First-principles data

Within r2SCAN+rVV10, Na$_2$SnSe$_3$ (111) (Cc, #9) is found to have a γ$_{surf}$ of 0.39 J m⁻². Within DFT-r2SCAN, Hf$_4$N$_3$ (01$\bar{1}$5) (R$\bar{3}$m, #166) is found to have a γ$_{surf}$ of 1.85 J m⁻². Ta$_2$CSe$_2$ (0001) (P$\bar{3}$m1, #164) was studied in vdW-DF-cx, where its γ$_{surf}$ equals 0.21 J m⁻². Within DFT-r2SCAN, Sr$_2$RhTaO$_6$ (001) (I4/m, #87) is found to have a γ$_{surf}$ of 1.42 J m⁻². The (01-11) surface of Mo2TeSe3 (P3m1) was studied in r2SCAN+D4 (remark: may be polar), where its γ$_{surf}$ equals 1.06 J m⁻². Within r2SCAN+U, the (22-1) surface of NaCrSi2O6 (C2/c) is found to have a γ$_{surf}$ of 1.28 J m⁻². Within DFT-r2SCAN, ErPd₃Zn₂ (0001) (P-3m1) is found to have a γ$_{surf}$ of 1.27 J m⁻². The (101) surface of Hg8Cd3RuTe12 (P1) was studied in r2SCAN+rVV10, where its γ$_{surf}$ equals 0.34 J m⁻². Within DFT-r2SCAN, Fe$_8$Ni (30$\bar{2}$) (C2/m, #12) is found to have a γ$_{surf}$ of 2.65 J m⁻². orthorhombic VIr (201) was studied in DFT-r2SCAN, where its γ$_{surf}$ equals 2.95 J m⁻². The (111) surface of ScCoC2 (P4/nmm) (no spin) was studied in DFT-r2SCAN, where its γ$_{surf}$ equals 1.67 J m⁻². Within r2SCAN+rVV10, the (021) surface of Sc6O5 (C2/m) is found to have a γ$_{surf}$ of 1.61 J m⁻². CaLa$_2$SnO$_6$ (01$\bar{1}$2) (R3, #146) was studied in DFT-r2SCAN, where its γ$_{surf}$ equals 0.95 J m⁻². The (312) surface of Rh2Si (I4/mcm) was studied in DFT-r2SCAN, where its γ$_{surf}$ equals 2.00 J m⁻². triniobium aluminide (010) (Cmcm, #63) was studied in DFT-r2SCAN, where its γ$_{surf}$ equals 2.18 J m⁻². Zr$_3$IrN (011) (Cmcm, #63) was studied in DFT-r2SCAN, where its γ$_{surf}$ equals 1.99 J m⁻². Within r2SCAN+rVV10, the (001) surface of Sr2Ga2O5 (Pbca) is found to have a γ$_{surf}$ of 1.39 J m⁻². CuGeAsTe (001) (Pca2$_1$, #29) was studied in r2SCAN+rVV10, where its γ$_{surf}$ equals 0.58 J m⁻². Within DFT-r2SCAN, the (121) surface of GaO (Imm2) is found to have a γ$_{surf}$ of 1.14 J m⁻². HfIrCu (111) (Cmcm, #63) was studied in DFT-r2SCAN, where its γ$_{surf}$ equals 2.13 J m⁻². Within DFT-r2SCAN, TiSn$_4$O$_{10}$ (100) (P$\bar{1}$, #2) is found to have a γ$_{surf}$ of 1.34 J m⁻². Within r2SCAN+rVV10, WC-type hafnium monosulfide (10$\bar{1}$1) (P$\bar{6}$m2, #187) is found to have a γ$_{surf}$ of 2.03 J m⁻². Within r2SCAN+rVV10, ordered Mg$_{0.5}$Hg$_{0.5}$S (102) (I$\bar{4}$2d, #122) is found to have a γ$_{surf}$ of 0.57 J m⁻². Within DFT-r2SCAN, Zr$_8$In$_4$CN$_3$ (10$\bar{1}$1) (P$\bar{3}$m1, #164) is found to have a γ$_{surf}$ of 1.64 J m⁻².